crystal; case; method; remark; kinetic energy of the leaving fragment in the normal direction, t = 125.8 fs [eV]; kinetic energy of the leaving fragment in the normal direction, t = 154.3 fs [eV]; kinetic energy of the leaving fragment in the normal direction, t = 182.8 fs [eV]; kinetic energy of the leaving fragment in the normal direction, t = 212.8 fs [eV]; kinetic energy of the leaving fragment in the normal direction, t = 245.8 fs [eV]; kinetic energy of the leaving fragment in the normal direction, t = 283.3 fs [eV]
amorphous HfO2 with 6.7 OH per nm², then modified (added HCl: 0.8 per nm²); recoil ejection of HfCl from the surface, kick along the outward normal to the group HfCl as a whole, which has 6 Hf-O bonds to the surface and whose Hf lies 3.26 Å below the highest atom, 1.19 nm² cell at 0 K, one trajectory after a recoil of 20.41 eV, the departing fragment being the kicked atoms with any ligands that hung on them, less any that have broken away; r²SCAN molecular dynamics; "may be off, as the trajectory didn't conserve energy well; a learned potential made the glass"; 4.24; 3.73; 2.75; 2.68; 2.54; 1.83